reaction Al(acac)(CH3)* → Al(CH3)* + acac* on Rh(111), acac: acetylacetonate; rev-vdW-DF2 (remark: this method puts whole depositions too far uphill); reaction energy relative to isolated adsorbed species, without coadsorbate interactions: 1.02 eV
elementary step CH<sub>3</sub>NH<sub>2</sub>* + * → CH<sub>2</sub>NH<sub>2</sub>* + H* on Al<sub>3</sub>Ta(110) with Al termination; optB88-vdW//rev-vdW-DF2 (remark: the same calculation in rev-vdW-DF2 missed its lab check); energy barrier for the surface reaction from the adsorbed initial state: 1.67 eV; saddle-point energy with respect to the gaseous reactant: 0.57 eV
orthorhombic Mo<sub>2</sub>C [Pbcn], W diffusion via vacancies, on the Mo site, paired with a V_Mo, axes a < c < b, rich limits from the pure elements or spontaneous vacancy formation, competing phases ignored; r2SCAN (remark: this method missed its lab check; diffusion in real samples may be far faster); activation energy for diffusion including vacancy formation in the molybdenum-rich limit: 5.18 eV; activation energy for diffusion including vacancy formation in the carbon-rich limit: 4.92 eV
gas-phase reaction Hf(NEt2)4 + H2S → Hf(NEt2)3(SH) + HNEt2; PBE0-D3(BJ) (remark: not checked against measurements); ΔH<sub>rxn</sub> at 298 K: -52.0 kJ mol⁻¹; ΔS of reaction at T = 298 K and p = 1 bar: 37 J/(mol K)
single rhodium adatom on the silicon (100)-(2×1) surface with one hydrogen atom bonded to every dimer atom, surface reaction allowed; PBEsol (remark: the same calculation in r2SCAN+rVV10 missed its lab check; an atom lies within the surface; it reacts with the surface, and a lower structure may well be missing); E<sub>b</sub> = E<sub>slab</sub> + E<sub>atom</sub> − E<sub>slab</sub>+atom: 6.00 eV
reaction 1/2 [IrCl3]2(g) + 3/2 SiH4(g) → Ir(s) + 3/2 SiCl2(g) + 3 H2(g); ωB97M(2) with measured sublimation enthalpies (remark: the same calculation in ωB97M-V missed its lab check); Δ<sub>r</sub>H(298 K): -1.97 eV
isolated slab with 4 metal-atom layers built from bulk P42/nmc Hf<sub>0.5</sub>Zr<sub>0.5</sub>O<sub>2</sub> in the (101) orientation, indices in the a, b, c = 3.6, 3.6, 5.2 Å setting, Hf/Zr alternating plane by plane, adsorbate-free; HSE06 on r2SCAN+rVV10 geometries (remark: this method missed its lab check; the k-mesh can miss a band edge); ionisation energy from the bulk band edge (face with the higher vacuum level): 8.31 eV; IP (bulk VBM, lower-vacuum-level side): 8.30 eV
4H-SiC, P interstitial defect (P<sub>i</sub>), 4H structure, charge state +1, electron-phonon scattering not included, defect density 1e20 cm^-3; HSE06 (partly with r2SCAN force constants) + T-matrix and Boltzmann transport (remark: the same calculation in r2SCAN missed its lab check on dopants that give free carriers; the defect's scattering is probably a little low; from a small supercell, whose images affect the defect strongly); average phonon-defect relaxation rate 1/τ at 2 THz, force-constant change only: 0.95 ns⁻¹; average phonon-defect relaxation rate 1/τ at 3 THz, force-constant change only: 6.3 ns⁻¹; average phonon-defect relaxation rate 1/τ at 4 THz, force-constant change only: 29 ns⁻¹; average phonon-defect relaxation rate 1/τ at 6 THz, force-constant change only: 190 ns⁻¹; average phonon-defect relaxation rate 1/τ at 8 THz, force-constant change only: 180 ns⁻¹; average phonon-defect relaxation rate 1/τ at 12 THz, force-constant change only: 150 ns⁻¹
cubic NbC [Fm-3m], cleavage along the (110) plane, interlayer spacing 1.58 Å at the cut, mixed Nb/C termination on both faces; RPBE on rescaled r2SCAN geometries (remark: not checked against measurements; may be of another magnetic state); ideal work of separation W<sub>sep</sub> to create two unrelaxed surfaces: 6.44 J/m²; peak cohesive stress in unrelaxed cleavage, approximated by the stress at r2SCAN's peak-stress opening: 43.9 GPa
gas-phase dissociation Mo(NtBu)2H2⁻ → Mo(NtBu)H2⁻ + NtBu; ωB97M-V//ωB97X-D3(BJ) (remark: not checked against measurements; the double hybrid and the other functionals disagree); energy of dissociation at 0 K: 5.21 eV
InMe3 adsorbed on GaN(0001), with OH on three in four of the top Ga atoms and H2O on the rest, coverage 0.95 per nm², intact; RPBE-D3//r2SCAN+rVV10 (remark: not checked against measurements; the slab has an unscreened polarization field; the surface is metastable, as it has a lower form; a bond of the surface opens); E<sub>ad</sub> (negative values indicate attraction to the surface): -0.70 eV
amorphous SiO<sub>2</sub> with 4.1 OH/nm², (dimethylamino)dimethyl(octyl)silane adsorbed, 2.90 nm² surface unit cell; transition-state theory on rev-vdW-DF2//r2SCAN+rVV10 (remark: not checked against measurements; crowded by its periodic images; one patch of a glass that a learned potential made; the slab has a lower form); Arrhenius desorption activation energy of the intact molecule at 250 °C: 1.22 eV; log10 of the rate constant for non-dissociative desorption in s⁻¹ at 150 °C: 5.5; log10 of the rate constant for non-dissociative desorption in s⁻¹ at 250 °C: 8.3; log10 of the rate constant for non-dissociative desorption in s⁻¹ at 350 °C: 10.1; log10 of the rate constant for non-dissociative desorption in s⁻¹ at 450 °C: 11.5